First-principles data

Formula  Space group  Theory  Calculated band gap [eV]
Y4Ba4K8Se11SI3Br  P21/m, #11  HSE06  2.74
AgYO2  P2/c, #13  HSE06  3.03